First-principles data

According to r2SCAN, HgSO4 (Pmn21) has a cohesive energy of 3.60 eV/atom. At the r2SCAN+rVV10 level, Ca2Ge (Pnma) shows a cohesive energy of 3.56 eV/atom. According to RPA, B2 NiGa (Pm-3m) (on the r2SCAN structure) has a cohesive energy of 3.87 eV/atom. According to r2SCAN, half-Heusler YPtSb has a cohesive energy of 5.47 eV/atom. According to r2SCAN, NaBO2 (R-3c) has a cohesive energy of 5.66 eV/atom. At the RPA level, millerite (NiS) (R3m) (on the r2SCAN structure) shows a cohesive energy of 3.87 eV/atom. Experimentally, it has a cohesive energy of 4.12 eV per atom (millerite). At the r2SCAN level, Co2TiGa (Fm-3m) shows a cohesive energy of 4.75 eV/atom. According to r2SCAN+rVV10, NiCr2O4 (Fd-3m) has a cohesive energy of 5.48 eV/atom. According to r2SCAN+rVV10, langasite-type Ca3Ga3TaSi2O14 has a cohesive energy of 6.15 eV/atom. According to r2SCAN, chalcopyrite LiInTe2 has a cohesive energy of 2.91 eV/atom. At the r2SCAN level, rock-salt LaSe (Fm-3m) shows a cohesive energy of 5.49 eV/atom. As measured, LaSe (Fm-3m) has a cohesive energy of 1062 kJ/mol (extrapolated to 0 K from high temperature, Knudsen effusion mass spectrometry). At the r2SCAN+rVV10 level, tetragonal BaC2 shows a cohesive energy of 5.96 eV/atom. According to r2SCAN+rVV10, matlockite-type PbBrF has a cohesive energy of 3.71 eV/atom. At the r2SCAN level, RbSn2Br5 (I4/mcm) shows a cohesive energy of 2.89 eV/atom. According to r2SCAN, Gd(NO3)(OH)2 (P21) has a cohesive energy of 4.66 eV/atom. At the r2SCAN level, UN (Fm-3m) shows a cohesive energy of 6.64 eV/atom. In the lab, it shows a cohesive energy of 1286 kJ/mol (heats of formation). According to AFQMC, CsOH (Cmc21) (on the r2SCAN structure) has a cohesive energy of 3.41 eV/atom. According to RPA, monoclinic HfO2 (P21/c) (on the r2SCAN structure) has a cohesive energy of 7.53 eV/atom. Measurements on HfO2 (P21/c) find a cohesive energy of 7.81 eV per atom (monoclinic, atomization enthalpy at 298 K, thermochemical cycle). According to r2SCAN+rVV10, Rb2TeI6 (Fm-3m) has a cohesive energy of 2.31 eV/atom. According to RPA, Co3S4 (Fd-3m) (on the r2SCAN structure) has a cohesive energy of 3.85 eV/atom. At the r2SCAN level, defect chalcopyrite HgGa2Se4 (I-4) shows a cohesive energy of 2.93 eV/atom. At the r2SCAN level, Tl2Ba2CaCu2O8 (I4/mmm) shows a cohesive energy of 4.41 eV/atom. According to r2SCAN, Ba2GdInSe5 (Cmc21) has a cohesive energy of 4.49 eV/atom. At the r2SCAN+rVV10 level, γ-Ni31Si12 shows a cohesive energy of 5.36 eV/atom.